{"compound": "InAlNSb", "space_group": "R3m", "system": "neutral missing In atom, 28-atom supercell", "method": "DFT-r2SCAN", "average nearest-neighbor outward relaxation at the defect site [Å]": 0.535, "maximum change in position of a host atom [Å]": 0.543}
{"compound": "Ge2SbGaTe5", "space_group": "P3m1", "system": "neutral Ge-on-Sb antisite, 36-atom cell", "method": "rVV10", "average nearest-neighbor outward relaxation at the defect site [Å]": -0.041, "maximum change in position of a host atom [Å]": 0.208}
{"compound": "LaPd5", "space_group": "P6/mmm", "system": "neutral missing Pd atom (6-fold site), 36-atom supercell", "method": "DFT-PBE", "average nearest-neighbor outward relaxation at the defect site [Å]": -0.078, "maximum change in position of a host atom [Å]": 0.162}
{"compound": "AlAs", "space_group": "Imm2", "system": "neutral missing As atom, biaxial ε∥ = -1.6% on (110), 32 atoms/cell", "method": "DFT-PBEsol", "average nearest-neighbor outward relaxation at the defect site [Å]": -0.326, "maximum change in position of a host atom [Å]": 0.433}
{"compound": "ordered AlP0.75As0.25", "space_group": "Amm2", "system": "neutral missing P atom (site 2 of 2), 32-atom supercell", "method": "DFT-r2SCAN", "average nearest-neighbor outward relaxation at the defect site [Å]": -0.109, "maximum change in position of a host atom [Å]": 0.395}
{"compound": "Be", "space_group": "P63/mmc", "system": "neutral single vacancy, 36-atom supercell", "method": "DFT-PBE", "average nearest-neighbor outward relaxation at the defect site [Å]": -0.016, "maximum change in position of a host atom [Å]": 0.028}
{"compound": "CoSb3 skutterudite", "system": "neutral missing Co atom, 32-atom supercell", "method": "DFT-r2SCAN", "average nearest-neighbor outward relaxation at the defect site [Å]": -0.014, "maximum change in position of a host atom [Å]": 0.041}
{"compound": "KCd4P3", "space_group": "R-3m", "system": "neutral P antisite on the Cd site (3-fold site), biaxial ε∥ = -3% on (0001), 32 atoms/cell", "method": "DFT-PBEsol", "average nearest-neighbor outward relaxation at the defect site [Å]": -0.149, "maximum change in position of a host atom [Å]": 0.182}
{"compound": "GeSSe", "space_group": "P3m1", "system": "neutral missing Se atom (site 1 of 2), 24-atom supercell", "method": "PBE+D3(BJ)", "average nearest-neighbor outward relaxation at the defect site [Å]": 0.085, "maximum change in position of a host atom [Å]": 0.086}
{"compound": "ε-InSe", "system": "neutral Se antisite on the In site (site 2 of 2), biaxial ε∥ = +2% on (0001), 32 atoms/cell", "method": "PBE+D3(BJ)", "average nearest-neighbor outward relaxation at the defect site [Å]": 0.009, "maximum change in position of a host atom [Å]": 0.440}
{"compound": "β-Ge3N4", "space_group": "P63/m", "system": "neutral Ge antisite on the N site (site 2 of 2), 28-atom supercell", "method": "DFT-PBEsol", "average nearest-neighbor outward relaxation at the defect site [Å]": 0.402, "maximum change in position of a host atom [Å]": 0.402}
{"compound": "ordered In0.375Ga0.625As", "space_group": "Amm2", "system": "neutral missing Ga atom (site 3 of 3), 32-atom supercell", "method": "DFT (LDA)", "average nearest-neighbor outward relaxation at the defect site [Å]": -0.279, "maximum change in position of a host atom [Å]": 0.346}
{"compound": "Cu3Al", "space_group": "Pmmn", "system": "neutral missing Al atom, 32-atom supercell", "method": "DFT-r2SCAN", "average nearest-neighbor outward relaxation at the defect site [Å]": -0.026, "maximum change in position of a host atom [Å]": 0.049}
{"compound": "CoSO", "space_group": "P3m1", "system": "neutral S antisite on the Co site, 27-atom supercell", "method": "rev-vdW-DF2", "average nearest-neighbor outward relaxation at the defect site [Å]": -0.101, "maximum change in position of a host atom [Å]": 0.314}
{"compound": "Si2CGe", "space_group": "Pmm2", "system": "neutral C antisite on the Si site (next to 2 Ge and 2 Si), 32-atom supercell", "method": "DFT-PBE", "average nearest-neighbor outward relaxation at the defect site [Å]": -0.288, "maximum change in position of a host atom [Å]": 0.295}
{"compound": "Bi3SbS2Te4", "space_group": "Cm", "system": "neutral Te antisite on the Bi site (site 1 of 3), 30-atom supercell", "method": "r2SCAN+D3(BJ)", "average nearest-neighbor outward relaxation at the defect site [Å]": -0.048, "maximum change in position of a host atom [Å]": 0.238}
{"compound": "6H-SiC", "space_group": "P63mc", "system": "neutral C vacancy (site 3 of 3), 48-atom cell", "method": "DFT-PBE", "average nearest-neighbor outward relaxation at the defect site [Å]": 0.009, "maximum change in position of a host atom [Å]": 0.070}
{"compound": "Pb3S2Se", "space_group": "I4/mmm", "system": "neutral missing Pb atom (next to 5 S and 1 Se), 30-atom supercell", "method": "DFT-PBE", "average nearest-neighbor outward relaxation at the defect site [Å]": 0.131, "maximum change in position of a host atom [Å]": 0.172}
{"compound": "Ti8N5", "space_group": "P-4m2", "system": "neutral missing Ti atom (site 3 of 4), 26-atom supercell", "method": "DFT-r2SCAN", "average nearest-neighbor outward relaxation at the defect site [Å]": 0.051, "maximum change in position of a host atom [Å]": 0.092}
{"compound": "InGaZnO4", "space_group": "R3m", "system": "neutral missing Ga atom, 28-atom supercell", "method": "DFT-PBEsol", "average nearest-neighbor outward relaxation at the defect site [Å]": 0.168, "maximum change in position of a host atom [Å]": 0.430}
{"compound": "Hf3TiN4", "space_group": "Pm-3m", "system": "neutral Hf vacancy, 32-atom cell", "method": "DFT-PBEsol", "average nearest-neighbor outward relaxation at the defect site [Å]": 0.036, "maximum change in position of a host atom [Å]": 0.092}
{"compound": "ordered Sc0.5In0.5N", "space_group": "P4/mmm", "system": "neutral missing N atom (next to 2 In and 4 Sc), 32-atom supercell", "method": "DFT-PBE", "average nearest-neighbor outward relaxation at the defect site [Å]": 0.041, "maximum change in position of a host atom [Å]": 0.186}
{"compound": "TiMn2B6", "space_group": "R-3m", "system": "neutral missing Mn atom, 36-atom supercell", "method": "DFT-PBE", "average nearest-neighbor outward relaxation at the defect site [Å]": -0.033, "maximum change in position of a host atom [Å]": 0.044}
{"compound": "rosiaite-type PbSb2O6", "system": "neutral Pb antisite on the Sb site, 27-atom supercell", "method": "DFT-PBE", "average nearest-neighbor outward relaxation at the defect site [Å]": 0.162, "maximum change in position of a host atom [Å]": 0.166}